DFT results

Compound; Space group; Case; Method; Result
GeTeO4; Cmmm; on the lattice of SnTeO4; mBJ; theoretical band gap 0.80 eV
rocksalt NaBr; Fm-3m; pressure: 3 GPa; r²SCAN; average electron effective mass 0.32 m₀
Cd2Mn3O8; C2/m; +3% equibiaxial strain in (010), other strain components zero; PBEsol+U; total magnetic moment per atom 0.69 μB/atom
TiNb2TaO8; Pm; -1.6% (010) biaxial strain; r²SCAN; "longest Ta bond length in the first coordination shell 2.020 Å; lattice strain Δd/d_0 of the (010) planes 1.579 %"